Calculations on Mg2BN2Cl [Pbca] with r²SCAN yield a stiffness matrix element C44 of 51.3 GPa, a stiffness matrix element C55 of 35.3 GPa and a stiffness matrix element C66 of 30.5 GPa.
With r2SCAN+U, we obtain for CoEu2BaO5 [#71] a stiffness matrix element C44 of 30.2 GPa, a stiffness matrix element C55 of 82.0 GPa and a stiffness matrix element C66 of 41.0 GPa.
Calculations on NiCo3Y2Ge4 [#115] with r²SCAN yield a stiffness matrix element C11 of 215 GPa, a stiffness matrix element C12 of 66.5 GPa, a stiffness matrix element C13 of 120 GPa, a stiffness matrix element C33 of 190 GPa, a stiffness matrix element C44 of 63.3 GPa and a stiffness matrix element C66 of 36.8 GPa.
With r²SCAN, we obtain for Zr2SrBaO6 [#65] a stiffness matrix element C44 of 90.9 GPa, a stiffness matrix element C55 of 88.0 GPa and a stiffness matrix element C66 of 86.1 GPa.
With r²SCAN, we obtain for Ag2Zn [C2/m] a stiffness matrix element C11 of 152 GPa, a stiffness matrix element C12 of 81.4 GPa, a stiffness matrix element C13 of 80.0 GPa, a stiffness matrix element C22 of 141 GPa, a stiffness matrix element C23 of 94.2 GPa and a stiffness matrix element C33 of 131 GPa.
With r2SCAN+U, we obtain for TiNbO4 [Cm] a stiffness matrix element C44 of 76.3 GPa, a stiffness matrix element C55 of 124 GPa, a stiffness matrix element C66 of 69.7 GPa, a stiffness matrix element C15 of -14.1 GPa, a stiffness matrix element C25 of 57.9 GPa and a stiffness matrix element C35 of -3.9 GPa.
Calculations on TaGaCa2O6 [#12] with r²SCAN yield a stiffness matrix element C46 of 7.6 GPa.
Calculations on BaSrRh2In4 [Amm2] with r²SCAN yield a stiffness matrix element C44 of 25.6 GPa, a stiffness matrix element C55 of 30.0 GPa and a stiffness matrix element C66 of 51.1 GPa.